DFT-r2SCAN gives Co impurity in cubic NiAl (nickel monoaluminide) (space group Pm-3m) (rich limits set by the pure elements or spontaneous vacancies, ignoring other compounds) (remark: this method missed its lab check; this route is in doubt) an equilibrium activation energy of diffusion by Ni vacancies, from its most stable site (Ni-rich) of 4.33 eV, an equilibrium activation energy of diffusion by Al vacancies, from its most stable site (Ni-rich) of 3.15 eV, an equilibrium activation energy of diffusion by Ni vacancies, from its most stable site (Al-rich) of 3.16 eV and an equilibrium activation energy of diffusion by Al vacancies, from its most stable site (Al-rich) of 6.21 eV.